First-principles data

[HSE06] rhombohedral PtS7Sn3Te (space group R3m), neutral vacant S site (Va(S)) (site 2 of 3), 24-atom supercell, referenced to the pure elements: formation energy = 1.40 eV
[TM] tetragonal Pd12Ti3Y (space group P4/mmm), neutral vacant Pd site (Va(Pd)) (site 5 of 5), 32-atom supercell, referenced to the pure elements (remark: doubtful: it includes the strain energy of another functional's geometry): formation energy = 2.60 eV
[r2SCAN] monoclinic Co3Ge8Ni (space group C2), neutral antisite Co on the Ge sublattice (Co(Ge)) (site 1 of 4), 36-atom supercell, referenced to the pure elements: formation energy = 0.86 eV
[mBEEF] trigonal Al2Hf2Ni3Pd (space group P3m1), neutral antisite Hf on the Pd sublattice (Hf(Pd)), 32-atom supercell, referenced to the pure elements (remark: doubtful: it includes the strain energy of another functional's geometry): formation energy = 3.15 eV
[MACE-MPA-0 (machine-learned potential)] trigonal P2Pt2SrY (space group P-3m1), neutral antisite Pt on the Y sublattice (Pt(Y)), 24-atom supercell, referenced to the pure elements: formation energy = 4.47 eV
[HSE06] monoclinic Lu2O5Ti (space group C2/c), neutral vacant Ti site (Va(Ti)), 32-atom supercell, referenced to the pure elements (remark: doubtful: it includes the strain energy of another functional's geometry): formation energy = 16.79 eV
[SevenNet-l3i5 (machine-learned potential)] tetragonal AgCa2Pd3Sb4 (space group P-4m2), neutral vacant Ca site (Va(Ca)), 30-atom supercell, referenced to the pure elements: formation energy = 2.74 eV
[HSE06] tetragonal CoMo6Pt (space group P4/mmm), neutral vacant Co site (Va(Co)), 32-atom supercell, referenced to the pure elements (remark: doubtful: it includes the strain energy of another functional's geometry): formation energy = -1.89 eV
[WC] monoclinic Al2GaIn3P6 (space group Pm), neutral antisite Ga on the In sublattice (Ga(In)) (site 2 of 3), 24-atom supercell, referenced to the pure elements (remark: doubtful: it includes the strain energy of another functional's geometry): formation energy = -0.34 eV
[r2SCAN+rVV10] monoclinic O8Ti4V (space group C2/m), neutral vacant Ti site (Va(Ti)) (site 1 of 3), 26-atom supercell, referenced to the pure elements: formation energy = 3.13 eV
[LDA] YZnPS, neutral Zn vacancy in a sheet, 32-atom cell, from the pure elements (remark: doubtful: it includes the strain energy of another functional's geometry): formation energy = 1.92 eV
[PET-OMAD-S (machine-learned potential)] cubic Ag5La (space group F-43m), neutral antisite La on the Ag sublattice (La(Ag)) (16-fold site), La-rich limit, 24-atom supercell: formation energy = -0.57 eV